DFT results

## RuAl with 6% Au substituted for Ru
PBE results
glide-plane antiphase boundary energy γ_APB: 930 mJ/m²
APB energy on the cross-slip plane: 1162 mJ/m²
lattice parameter change on solute addition: 0.495 %

## RuAl with 2% Sn substituted for Al
PBE results
glide-plane antiphase boundary energy γ_APB: 705 mJ/m²
APB energy on the cross-slip plane: 982 mJ/m²
lattice parameter change on solute addition: 0.340 %
energy change upon site exchange: 2.33 eV